Computed values

1. Hf2PtSe3Te3 (Cm): HSE06+D3 V/N 26.6 Å3/atom
2. ordered Cu$_2$GeSe$_{0.5}$S$_{0.5}$Te$_2$ (Cm, no. 8): PET-OMAD-S (machine-learned potential) V/N 24.0 Å3/atom
3. Rb$_3$TiCl$_6$ (R$\bar{3}$, no. 148): DFT-PBEsol V/N 31.1 Å3/atom
4. CuAl2-type CuIn$_2$: DFT-PBEsol V/N 19.1 Å3/atom
5. Al3InPAsSb2 (Amm2): DFT-r2SCAN V/N 26.7 Å3/atom
6. FeCoPtNi (R3m, no. 160): EAM (force field) V/N 11.9 Å3/atom
7. HgZn$_2$S$_2$Se (R3m, no. 160): Stillinger-Weber (force field) V/N 22.3 Å3/atom
8. Ba$_2$Ag$_6$As$_5$ (I4/mmm, no. 139): DFT-PBEsol V/N 21.8 Å3/atom
9. Ca$_2$Nb$_4$Ir$_3$Pt (Amm2, no. 38): PET-OMAD-S (machine-learned potential) V/N 20.4 Å3/atom
10. RuCo$_2$Ni$_2$Al$_5$ (Amm2, no. 38): DFT-r2SCAN V/N 12.0 Å3/atom
11. In$_2$GeSTe$_2$ (I4mm, no. 107): PET-OMAD-S (machine-learned potential) V/N 25.5 Å3/atom
12. Mg$_2$TaN$_3$ (Cmc2$_1$, no. 36): DFT-PBEsol V/N 13.1 Å3/atom
13. Ag2TeI4 (I4/m): PET-MAD-S 1.6 (machine-learned potential) V/N 37.2 Å3/atom
14. Ag$_5$Sn (C2/m, no. 12): DFT-r2SCAN V/N 18.3 Å3/atom
15. SnGe2 (C2/m): PET-MAD-S 1.6 (machine-learned potential) V/N 27.0 Å3/atom
16. Rh$_4$Ni$_2$In$_2$BC (I4/mmm, no. 139): TM V/N 12.9 Å3/atom